Simulation summary

Calculations on Mg3MoO6 (R3) with HSE yield a least vertical distance from the electrons' band to the next, near its edge, in HSE06, up to 5 eV of 0.19 eV.